First-principles data

compound	system	functional	remark	min. Ti-O bond distance [Å]	longest Ti–O bond length [Å]	length of the Ti-O bond to the adsorbed species [Å]
fluorinated anatase TiO2(101), with 5.2 terminal F and 5.2 bridging F per nm²	surface Ti atom (bonded to 5 O, and to O of the adsorbate; 2.6 Å below the adsorbate-free surface's top heavy atom) beside reacted MoO2Cl2 (turned into Cl2FMoO2 (with F from the slab, on F and Ti)), coverage 0.86 per nm²	r2SCAN+rVV10	other products may be lower	1.94	1.98	1.94